Computed values

O vacancy near the interface of amorphous Al2O3 on bixbyite In2O3(001), 7.3 Å into the bixbyite In2O3 from interface 1, at a site bonded to 4 In by TASK (remark: one site in one model; the same calculation in HSE06 missed its lab check) → E(+1/0) − EV in bixbyite In2O3 2.22 eV